[MACE-MPA-0 (machine-learned potential)] SrPbZr₂O₆ (strontium lead zirconium oxide) [#121]: V/N = 14.5 Å^3/atom
[PBE+D4] InS, sheet: ionization potential (IP) = 6.41 eV
[r2SCAN+rVV10] zincblende tin carbide: Voigt–Reuss–Hill shear modulus = 93.10 GPa, Hill-averaged Young's modulus = 228.6 GPa, single-crystal elastic constant C11 = 219.1 GPa, single-crystal elastic constant C12 = 100.2 GPa, single-crystal elastic constant C44 = 125.8 GPa
[PET-MAD-S 1.6 (machine-learned potential)] Ti5SnN6 [C2/m]: bulk modulus B_0 = 255 GPa
[PET-OMAD-S (machine-learned potential)] LaBiAl₂O₆ (lanthanum bismuth aluminum oxide) [#155], +1.5% biaxial strain in the (0001) plane: V/N = 11.1 Å^3/atom
[SevenNet-l3i5 (machine-learned potential)] TiCo₂Al intermetallic [#123], +1% biaxial strain in the (001) plane: elastic strain energy = 1.172 meV/atom, average in-plane normal stress (+ tensile, − compressive) = 1.523 GPa
[PW91] Y₂InN₃ (yttrium indium nitride) [#164]: lowest ω_opt(Γ) (< 0 if imaginary) = 88.83 cm-1
[GGA-PBEsol] Ge₂Ni₆Si [#174]: mass density = 8.602 g cm⁻³, mean nearest-neighbor separation = 2.340 angstrom, lattice parameter a = 6.473 angstrom, cell length c = 2.796 angstrom, average distance from the Ni site to the atoms in its nearest-neighbour shell = 2.515 angstrom